Calculated properties

CrTeI (Pmmn) by HSE06 hybrid DFT => theoretical Eg 0.00 eV